| Compound | Case | Functional | Remark | Result |
|---|---|---|---|---|
| α-quartz SiO2(0001) with 9.7 geminal silanols per nm² | band of the Si-O stretch of OH bonded to Si (the higher in wavenumber of 2 such; one mode per cell), simulation cell of 1.4 nm² | DFT-PBEsol | such values missed their lab check in r2SCAN+rVV10 | harmonic wavenumber 937 cm^-1 |
| interstitial hydrogen in amorphous indium zinc oxide (In:Zn = 2:1) | independent structural model 1 with 168 atoms | HSE06 + transition-state theory with r2SCAN prefactors | a learned potential made the glass; the activation energy is too high, to judge by measurements | diffusion activation energy of the defect (charge state +1, 100–400 °C) 1.30 eV; log10 of the frequency factor D_0 for diffusion in cm²/s, charge +1, 100–400 °C -0.4 |
| polar o-phase (Pca21) Hf0.5Zr0.5O2 (001) film with 6 layers of metal ions and vacuum on both sides | polar axis c, Hf and Zr in alternate planes, 1×2 cell, with 2 × (OH⁻ added on the positive face and H⁺ added on the negative face), doped with 2 Gd for Hf and 1 O vacancy per 53 Å² cell, dopants in the outermost cation layer at the polarization's negative face | PBEsol on r2SCAN+rVV10 geometries | not checked against measurements | E_sol (from bixbyite Gd2O3, releasing m-HfO2) -0.433 eV per Gd |
| Ge2Si≡Si• center near the interface of HfO2/SiO2 with Si0.75Ge0.25(001) coherently strained to Si | 0.6 Å into the Si0.75Ge0.25 from interface 4, the lower (001) face of Si0.75Ge0.25 against SiO2, total charge 0, reaction: Si-H + NH3 → Si-NH2 + H2 | r2SCAN+rVV10 | one path at one site in one model; the bonds that change differ from those named; an end point may not be fully relaxed; more than one step, with one saddle converged; the path dips below its end; not checked against measurements | energy of the transition state relative to the final state 0.91 eV |